First-principles data

crystal; space group; case; method; remark; result
N dangling bond (backed by three Ga) near the interface of Si₃N₄ on GaN(11̄00); -; 1.0 Å into the GaN from interface 2, total charge 0, reaction: N• + H2 → N-H + H; HISS; "one path at one site in one model; not checked against measurements"; "E_FS relative to neutral DB + H₂(g) -0.09 eV; ΔE_rxn (separated reactants → separated products) -0.22 eV"
amorphous SiO2 with 4.1 OH per nm²; -; "reaction tBuCOOH → O2CtBu* + H* (by O-H scission, opening one of the surface's Si-O bonds; tBuCOOH = pivalic acid), 1.45 nm² cell"; HSE06-D3(BJ)//r2SCAN+rVV10; "r2SCAN+rVV10 missed its lab check on barriers; one patch of a glass that a learned potential made; the slab has a lower form"; "ΔE‡ (from the adsorbed state) 1.33 eV; E_TS − E(separated reactants) -0.03 eV"
NHN* decomposition to N₂* + H* over Mo/N-terminated β-Mo₂N(001); -; -; harmonic transition-state theory on RPBE//rev-vdW-DF2; -; "log10 k_f(200 °C) in s⁻¹ 4.8; log10 k_f(300 °C) in s⁻¹ 6.3; log10 k_f(400 °C) in s⁻¹ 7.4; base-10 logarithm of the per-site reverse rate constant in s⁻¹ at 300 °C and unit coverages 2.9"
wz-ZnS; -; stress-free, single domain; DFT-PBEsol; not checked against measurements; "C11 126 GPa; C12 59 GPa; C13 46 GPa; C33 150 GPa; C44 29 GPa"
wz-GaN with a cation-site Y concentration of 16.7%; -; (0001) film at +2% biaxial strain, one quasi-random Ga40Y8N48 cell; r2SCAN+rVV10; -; "effective coordination number around Ga 4.0; mean bond length at Ga sites 1.976 Å; effective coordination number around Y 4.1; mean bond length at Y sites 2.237 Å; effective coordination number around N 3.8; mean bond length at N sites 1.996 Å"
a-InGaO (In:Ga = 1:5); -; "Ga atom (neighbours O at 1.85, 1.90, 1.91, 1.98 and 2.13 Å; nearest metal Ga at 2.91 Å; 5.05 Å from the defect) at an O vacancy holding one H (charge 0; as H on metal; the missing O was bonded to 1 In and 3 Ga; nearest metals Ga at 1.9 Å, Ga at 2.1 Å, In at 2.3 Å, Ga at 2.3 Å and In at 3.5 Å)"; DFT-r2SCAN; "not checked against measurements; a learned potential made the glass; it may ionize in a larger cell; this method's Ga and In couplings were 30 to 70% too small in two measured radicals; the isotropic part lacks core polarization; this form is never the stable one in HSE06"; "A_iso(⁶⁹Ga) 142 MHz; smallest-magnitude principal value of the ⁶⁹Ga hyperfine tensor 138 MHz; ⁶⁹Ga hyperfine tensor eigenvalue of second-largest magnitude 138 MHz; principal value of A(⁶⁹Ga) with the largest magnitude 151 MHz"
monoclinic ZrO2; P21/c; Ta on Zr's site; DFT-HSE06; -; "shortest Ta–O bond length, q = +1 1.94 Å; Ta displacement from the ideal lattice site, charge state +1 0.02 Å; shortest Ta–O bond length, q = 0 2.02 Å; Ta displacement from the ideal lattice site, charge state 0 0.03 Å; shortest Ta–O bond length, q = -1 2.10 Å; Ta displacement from the ideal lattice site, charge state -1 0.07 Å"
orthorhombic antipolar Hf₀.₅Zr₀.₅O₂ (space group No. 61, Pbca) containing titanium on 12.5% of its cation sites; -; stress-free, one quasi-random Hf14Zr14Ti4O64 cell; r2SCAN+rVV10; -; V/N_cation 32.57 Å^3
stepped Si(001)-(2×1) with rebonded SB steps, H-terminated except at the reaction site; -; reaction Si3H8(g) → Si2H5* + SiH3* (dissociative adsorption) at the two atoms of the upper terrace's last dimer (bare Si and bare Si), 4.73 nm² cell; transition-state theory on HSE06-D3(BJ)//r2SCAN+rVV10; r2SCAN+rVV10 missed its lab check on barriers; "log₁₀ of the first-order rate constant for reaction from the adsorbed state, in s⁻¹, at 800 °C 9.6; log₁₀ of the first-order rate constant for reaction from the adsorbed state, in s⁻¹, at 1000 °C 10.0"
gas-phase electron–MoO(OH) collision process yielding the Mo(OH)⁺ fragment ion, a neutral O atom and 2 free electrons; -; -; B2GP-PLYP-D3(BJ)//ωB97X-D3(BJ); not checked against measurements; thermochemical threshold at 0 K 14.30 eV
gaseous (CH3)2NNH2; -; 10 Pa in 100 Pa of N2; unimolecular rate theory on PBE0-D3(BJ); the same calculation in ωB97M-V missed its lab check on main-group rates; "log10 of the upper limit to the total single-step unimolecular decomposition rate in s⁻¹ at 100 °C -15.7; log10 of the upper limit to the total single-step unimolecular decomposition rate in s⁻¹ at 200 °C -8.5; log10 of the upper limit to the total single-step unimolecular decomposition rate in s⁻¹ at 300 °C -4.0; log10 of the upper limit to the total single-step unimolecular decomposition rate in s⁻¹ at 400 °C -1.1; lower bound on the temperature at which the total one-step unimolecular decomposition rate reaches 0.01 s⁻¹ 365 °C"
bulk AlF3; R-3c; etch reaction AlF3(s) + CH3CN(g) → AlF3(CH3CN)(g); r2SCAN+rVV10; -; overall reaction energy per atom removed 1.93 eV
ZnGaInO₄; P2/m; nearest-neighbor Al_Ga–V_O pair, with its cations ordered, on the O site with 1 Ga + 3 In neighbours at a mean 2.15 Å, net spin 1 μB at charge +1 and 0 μB at charge 0, in a metastable form at charge 0; DFT-r2SCAN; "one charge is never the lowest (negative U); the pair isn't bound at some charges; one charge would lose its carrier to a band; such values missed their lab check"; "relaxation energy in charge state +1, from the equilibrium geometry of charge state 0 0.81 eV; Huang–Rhys factor for lattice relaxation after the charge-state change 0 → +1, evaluated in charge state +1 37; effective vibrational quantum ħΩ at charge +1 along the generalized coordinate Q between charge states +1 and 0 17 meV; effective vibrational quantum ħΩ at charge 0 along the generalized coordinate Q between charge states +1 and 0 18 meV; photoluminescence linewidth at 0 K for recombination of a valence-band hole with the defect in charge state 0 0.42 eV"
zinc blende AlN with Zn on 4.17% of the cation sites and Zr on 4.17% of the cation sites; -; stress-free, one quasi-random Al44Zn2Zr2N48 cell; DFT-PBEsol; the same calculation in HSE06 missed its lab check; calculated band-gap energy (counting any defect levels) 2.0 eV
Cu(111) (clean surface); -; "F atom (bonded to C; one of 4 alike) of intact adsorbed C2F4, coverage 1.14 per nm²"; PBEsol ΔSCF on r2SCAN+rVV10 geometries; its lab check passed, but had no case like this; E_B(F 1s) (E_F = 0, calibrated to one experimental line) 685.64 eV
free-standing (111) slab of polar orthorhombic (Pca21) Hf₀.₅Zr₀.₅O₂ with 5 cation layers; -; polar axis c, Hf and Zr in alternate planes, at -1.5% biaxial strain, bare; r2SCAN+rVV10; not checked against measurements; "mean d(M–O_2c) at the P⁻ surface 1.99 Å; mean Bader charge on O atoms coordinated to 2 cations on the negatively poled surface -1.25 e; mean d(M–O_3c) at the P⁻ surface 2.13 Å; mean Bader charge on O atoms coordinated to 3 cations on the negatively poled surface -1.33 e; mean d(M–O_4c) at the P⁻ surface 2.19 Å; mean Bader charge on O atoms coordinated to 4 cations on the negatively poled surface -1.34 e"